Calculated properties

Q: What does PBEsol give for a Mn-for-Ge substitution (MnGe) in Heusler FeCo<sub>2</sub>Ge (1 in every 8 substituted)?
A: The density of states within about 0.4 eV of the Fermi energy is 0.993 states/eV per atom, the spin polarization near the Fermi level is -58.30 %, the total spin moment m<sub>s</sub> of the cell is 46.36 Bohr magnetons and the maximum site-projected spin moment is 3.140 Bohr magnetons.

Q: What does PBEsol+D3(BJ) give for the (010) surface of K2SrZn2S4 (space group C2/m) (8.0 Å film)?
A: The VBM depth below vacuum is 3.95 eV.

Q: What does PBEsol give for the neutral Se vacancy (VSe) in a sheet of BiSeBr (36-atom supercell) (remark: doubtful)?
A: The electron affinity (EA) is 4.84 eV.

Task: estimate the MS0 result for Mg<sub>5</sub>Hf<sub>3</sub> (1 1 0) (space group P4/mmm) (8.8 Å thick).
Answer: vacuum work function 3.66 eV

Task: estimate the r²SCAN result for a Zn-for-Cu substitution (ZnCu) in TiCu<sub>2</sub>Ga (space group Fm-3m) (1 in every 16 substituted).
Answer: density of states within about 0.4 eV of the Fermi energy 0.419 states/eV per atom

Q: What does HISS give for SrInAlS<sub>4</sub> (space group P4/nbm)?
A: The computed energy gap is 3.86 eV.

Task: estimate the PBEsol result for Ba<sub>8</sub>Cu<sub>3</sub>Au<sub>3</sub>Zn<sub>2</sub> (space group Fmm2).
Answer: formation energy from the elements -0.28 eV/atom

Q: What does r²SCAN give for Sr<sub>7</sub>Ag<sub>3</sub> (space group P6<sub>3</sub>mc)?
A: The density of states within about 0.4 eV of the Fermi energy is 0.850 states/eV per atom.